transition-state theory on optB88-vdW//r2SCAN+rVV10 predicts that SiH3Cl adsorbed on amorphous SiO2 surface bearing 4.1 OH groups per nm² (supercell area of 1.45 nm²) (remark: not checked against measurements; one patch of a glass that a learned potential made; the slab has a lower form) has a Arrhenius activation energy of molecular desorption (250 °C) of 0.56 eV, a log10 of the rate constant of molecular desorption in s⁻¹ (150 °C) of 8.5, a log10 of the rate constant of molecular desorption in s⁻¹ (250 °C) of 9.8, a log10 of the rate constant of molecular desorption in s⁻¹ (350 °C) of 10.6 and a log10 of the rate constant of molecular desorption in s⁻¹ (450 °C) of 11.2.

r2SCAN-D4//ωB97X-D3(BJ) predicts that gaseous ReF5 (name: rhenium pentafluoride) (remark: the singlet is spin-contaminated, so the true gap is probably about twice this) has an electronic energy of the singlet relative to the triplet of 0.36 eV.

LAK + Landauer transport predicts that the asymmetric 48.9° grain boundary (1 -4 0)/(-10 -2 7) (Σ51) in CsCl-type NiAl (remark: the same calculation in r2SCAN missed its lab check on pure metals' clean boundaries; a form of nearly equal energy has another resistance) has a specific resistance of 0.842 fΩ m², a mean electron reflection probability (incident from the (1 -4 0) grain) of 44.8 %, a mean electron reflection probability (incident from the (-10 -2 7) grain) of 47.1 % and a Landauer conductance per area of 0.5458 ×10¹⁵ S/m².

rev-vdW-DF2 gives an ordered monolayer of the phosphonic acid C6H6F9O3P (R-PO(OH)2 → RPO3H* + ½ H2, R = 1H,1H,2H,2H-perfluorohexyl) on adsorbate-free Mo(110) surface (1-molecule cell, 2.38 molecules/nm²) (remark: not checked against measurements) a reaction energy per molecule (from the uncoated surface and the gas, negative if favourable) of -3.11 eV, a reaction energy per area (from the uncoated surface and the gas, negative if favourable) of -7.4 eV/nm² and a work function of the uncoated surface of 4.83 eV.

binary-encounter-Bethe (BEB) theory on Hartree-Fock orbitals with an ωB97M-V threshold gives gaseous SeEtCl (name: chloro(ethyl)selenium) (remark: not checked against measurements) a peak total electron-impact ionization cross section of 12.7 Å² and an electron energy at the peak of the ionization cross section of 68 eV.

r2SCAN gives an extra Cl atom in amorphous Ti42Si8N50 (in one cell, at the highest saddle of the easiest endless path, with nearby atoms Ti 2.24, Ti 2.37, Si 2.44, Ti 2.47, N 2.57 Å away) (remark: a learned potential made the glass) a Bader charge of Cl of -0.71 e, a rough partial volume of Cl of 13.9 Å³ and a largest displacement of a host atom (one of N) of 1.28 Å.

transition-state theory on r2SCAN+rVV10 gives the reaction MoCl5 → MoCl4* + Cl* at a full inhibitor layer of hexanethiol (bound by HexSH + OH* → C6H13S* + H2O; 4.5 per nm²) on amorphous Al2O3 surface bearing 7.2 OH groups per nm² (cell footprint 1.11 nm², gas pressure set to 10 Pa) (remark: not checked against measurements; a higher saddle may lie on the way; a surface atom is drawn up, over an unknown barrier; an unconfirmed saddle; one patch of a glass that a learned potential made; the product can fall back, so it assumes a further step that takes 1 s; the slab has a lower form; with estimated vibrations) a log10 of the net rate per site in s⁻¹, ignoring competing reactions (250 °C) of -22.2, a log10 of the net rate per site in s⁻¹, ignoring competing reactions (400 °C) of -20.3 and a log10 of the net rate per site in s⁻¹, ignoring competing reactions (550 °C) of -19.1.

r2SCAN ΔSCF gives an In_Sn-F_O pair in cassiterite (tin(IV) oxide) (charge 0, atom: O with 2 Sn at 2.02 to 2.04 Å and 1 In at 2.14 Å, 2.1 Å from the defect) (remark: such values missed their lab check) a core-level O 1s binding-energy shift (relative to the perfect crystal) of -0.45 eV, an initial-state part of the O 1s shift (relative to the perfect crystal) of -0.46 eV and a final-state (screening) part of the O 1s shift (relative to the perfect crystal) of 0.01 eV.

transition-state theory on optB88-vdW//r2SCAN+rVV10 (no better than guessing on published processes) gives the initial uptake of tricarbonyl(cycloheptatriene)molybdenum after the inhibitor acetic acid (100 Pa; a layer with a one-molecule gap in each cell wherever it stays) on bare TiN(100) versus amorphous SiO2 with 4.1 OH per nm² (precursor supplied at 10 Pa) (remark: r2SCAN+rVV10 missed its lab check on sticking probabilities; first steps on ideal surfaces, not a film's selectivity; one patch of a glass that a learned potential made; the limits are for a further step that takes 1 s or no time; the slab has a lower form; this approach missed its lab check on selectivity; uptake on SiO2 may be too high; uptake on TiN(100) is rough) a lower limit of log10 of the uptake rate on TiN(100) over that on SiO2 (150 °C) of -7.7 and a upper limit of log10 of the uptake rate on TiN(100) over that on SiO2 (150 °C) of 6.9.

LAK on r2SCAN geometries predicts that an O atom (neighbours Ga at 1.85 Å (which has 4 O), Ga at 1.97 Å (5 O), Ga at 1.99 Å (5 O); 1.47 Å from the defect) at an O vacancy (charge +1; the missing O was bonded to 3 Ga; nearest metals Ga at 1.7 Å, Ga at 2.1 Å, Ga at 2.4 Å, Ga at 3.2 Å and Ga at 3.4 Å) in Ga2O3 (amorphous) (remark: not checked against measurements; a learned potential made the glass; this form is never the stable one in HSE06) has an isotropic ¹⁷O hyperfine coupling of -110 MHz, a principal ¹⁷O hyperfine value (smallest in size) of -97.0 MHz, a principal ¹⁷O hyperfine value (middle in size) of -98.0 MHz and a principal ¹⁷O hyperfine value (largest in size) of -137 MHz.

HSE06 gives a La_Hf center in hafnium zirconate in P21 (chemically ordered alloy, elemental reservoirs (Δμi = 0 for all species)) (remark: a hybrid suits this metal reservoir poorly; not checked against measurements) a formation energy with Fermi level in mid gap of 1.81 eV, a most stable charge with Fermi level in mid gap of -1 e, a formation energy with Fermi level at valence band top (charge +1) of 2.77 eV and a formation energy with Fermi level at valence band top (charge -1) of 4.68 eV.

scalar-relativistic MP2 gives an isolated pair of neutral Ti and Zn atoms (lowest electronic state found, classical scattering by the repulsive part of the potential, by centre-of-mass energy) (remark: not checked against measurements) a momentum-transfer cross section (at 100 eV) of 3.43 Å², a momentum-transfer cross section (at 300 eV) of 2.03 Å², a momentum-transfer cross section (at 1000 eV) of 1.05 Å² and a momentum-transfer cross section (at 3000 eV) of 0.544 Å².

LAK on r2SCAN geometries gives an O atom (bonded to 1 In and 3 Zn at 1.93 to 2.19 Å) in amorphous In-Ga-Zn-O (In:Ga:Zn = 5:1:6) (defect-free, melt-quenched sample 1) (remark: such values missed their lab check; a learned potential made the glass) a quadrupole coupling C_Q of ¹⁷O of -2.37 MHz.

ωB97X-D3(BJ) predicts that gaseous CoEt(CO)3⁺ (doublet, cation of: tricarbonyl(ethyl)cobalt) has a zero-point energy of 2.444 eV.

rev-vdW-DF2 gives P2 adspecies on the Si termination of CoSi2(111) (remark: this method missed its lab check; some starts fell apart, so it may be short-lived) a formation energy (against PH3(g) and H2(g)) of -1.52 eV.

r2SCAN on PBEsol geometries gives WC in the amorphous state (from a melt-quench simulation) (remark: some light atoms bonded to each other; a learned potential made the glass) a density of states at the Fermi level of 0.36 states/(eV atom) and an energy above the P-6m2 crystal of 0.652 eV/atom.

HSE06-D3//r2SCAN+rVV10 predicts that O3 on clean GaAs(110) (coverage 0.74 per nm², reacted: split into O2 (on As and Ga) and O (on Ga), 1 O-O bond opened) (remark: the same calculation in r2SCAN+rVV10 missed its lab check; other products may be lower) has a reactive adsorption energy from the gas (negative if exothermic) of -4.66 eV.

scalar-relativistic r2SCAN predicts that an isolated pair of neutral Rh and Re atoms (lowest electronic state found, the interaction energy over the bare nuclei's repulsion) (remark: not checked against measurements; lacks spin-orbit coupling, which matters here) has a screening function (1.1 Å apart) of 0.00317, a screening function (1.2 Å apart) of 0.00207, a screening function (1.3 Å apart) of 0.00131, a screening function (1.4 Å apart) of 0.000799, a screening function (1.5 Å apart) of 0.000458 and a screening function (1.6 Å apart) of 0.000234.

r2SCAN predicts that Ti at the Σ5 (001) twist grain boundary in fcc Ir (one solute atom per 0.74 nm²) (remark: this method missed its lab check) has a segregation energy from a substitutional site in bulk Ir (negative if bound) (most stable site) of -0.19 eV.

ωB97M-V//ωB97X-D3(BJ) predicts that the reaction TiH2F2⁺(g, rearranged) → TiHF2(g) + H⁺(g) (remark: not checked against measurements) has a dissociation energy at 0 K of 7.72 eV.

r2SCAN predicts that H at the Σ7 (0001) twist grain boundary in hcp Ru (one solute atom per 1.33 nm²) (remark: only its sign was checked against measurements) has a Rice-Wang change in the work of separation per solute atom (negative if embrittling) (solute at its most stable site on either fracture surface) of -0.74 eV and a change in the work of separation per area (solute at its most stable site on either fracture surface) of -0.09 J/m².

LAK with a full core hole on r2SCAN geometries predicts that an O atom (neighbours Zn at 1.93 Å (which has 4 O), Zn at 2.04 Å (5 O), In at 2.12 Å (5 O)) in InGaZnO4 (amorphous) (melt-quench model no. 3, without defects, 1 eV smearing, energy calibration from the experimental ZnO peak position) (remark: not checked against measurements; a learned potential made the glass) has a peak cross-section of the O K-edge absorption (1st of 4 peaks) of 0.87 Mb, a peak cross-section of the O K-edge absorption (2nd of 4 peaks) of 0.70 Mb, a peak cross-section of the O K-edge absorption (3rd of 4 peaks) of 0.67 Mb and a peak cross-section of the O K-edge absorption (4th of 4 peaks) of 0.36 Mb.

r2SCAN+rVV10 predicts that O2 adsorbed on bare bixbyite-structured Y2O3(111) (associative (non-dissociative) adsorption at 0.52 nm⁻²) (remark: not checked against measurements) has an adsorption energy (negative if bound) of -0.34 eV.

RPBE gives the coincidence interface of Cu(111) with Ta-terminated WC-type TaN(0001) (4:3 coincidence cell, rotation angle 30°, TaN strained by -0.6% and -0.6%) (remark: not checked against measurements; an idealized interface) a work of cleaving inside the Cu, leaving its interfacial layer attached of 2.21 J/m².

r2SCAN+rVV10 gives a lone indium (In) atom on free-standing monolayer hexagonal BN with a single B vacancy whose 3 surrounding atoms are O-substituted (adsorption geometry, 71-atom sheet under periodic boundary conditions) a highest filled level relative to the vacuum (on the atom's side) of -2.72 eV and a lowest empty level relative to the vacuum (on the atom's side) of -2.06 eV.

r2SCAN gives the N dopant at the O site of amorphous In-Ga-O with cation ratio In:Ga = 1:1 (average over sites) (remark: a learned potential made the glass; not checked against measurements, and a related check on crystals missed) a reaction energy of filling the O vacancy (negative if favourable) (from ½N2, charge 0 when empty and -1 when filled, Fermi level at the conduction band minimum) of 0.40 eV and a reaction energy of filling the O vacancy (negative if favourable) (from ½N2, charge +2 when empty and -1 when filled, Fermi level at the conduction band minimum) of 0.66 eV.

r2SCAN+rVV10 predicts that a free-standing (100) film of 4 cation layers cut from antipolar orthorhombic (Pbca) ZrO2 (indexed on a 10.1 × 5.3 × 5.1 Å cell, bare) (remark: not checked against measurements) has a mean bond length in cation layer 1 (counted from the surface, mean of both faces) of 2.087 Å and a mean bond length in cation layer 2 (counted from the surface, mean of both faces) of 2.149 Å.

PBEsol gives layered hexagonal (held flat) GaN with compensating vacancies on 4.17% of the cation sites and compensating vacancies on 4.17% of the N sites (stress-free, Ga46N46 cell) a lattice constant a of 3.316 Å and a lattice constant c of 4.707 Å.

scalar-relativistic r2SCAN predicts that the Te + Ir system (two neutral atoms in free space) (Φ = V/VC, with VC the bare-nucleus Coulomb repulsion, lowest electronic state found) (remark: not checked against measurements; lacks spin-orbit coupling, which matters here) has a screening function (1.2 Å apart) of 0.00274, a screening function (1.3 Å apart) of 0.00190, a screening function (1.4 Å apart) of 0.00129, a screening function (1.5 Å apart) of 0.000842, a screening function (1.6 Å apart) of 0.000524 and a screening function (1.8 Å apart) of 0.000142.

rev-vdW-DF2 on r2SCAN+rVV10 geometries predicts that one H atom on free-standing monolayer h-BN with a four-atom hole (one N and its three neighbours) whose 6 rim atoms are replaced by O (remark: r2SCAN+rVV10 missed the one such barrier measured; partly strain, at r2SCAN+rVV10's lattice constant) has a barrier to pass through the sheet from where it lands of 0.14 eV, an energy relative to the free atom (at the transition state for passing through) of 0.07 eV, an energy relative to ½ H2 (at the transition state for passing through) of 2.49 eV and an energy relative to an adatom on the pristine sheet (at the transition state for passing through) of 0.14 eV.

ωB97M-V//ωB97X-D3(BJ) predicts that the gas-phase dissociative ionization e⁻ + Ni(MeCp)(allyl) → Ni(allyl) + MeCp⁺ + 2 e⁻ (remark: not checked against measurements; a ground state's spin is unsure) has a thermochemical threshold energy at 0 K of 11.69 eV.

HSE06 (partly with r2SCAN force constants) + T-matrix and Boltzmann transport predicts that Ag on Mg's site in MgO in Fm-3m (charge -1, no free-carrier scattering, 1e20 defects/cm³) (remark: the same calculation in r2SCAN missed its lab check on dopants that give free carriers) has a lattice thermal conductivity at 300 K (with only the defect's mass change) of 44.7 W/(m K).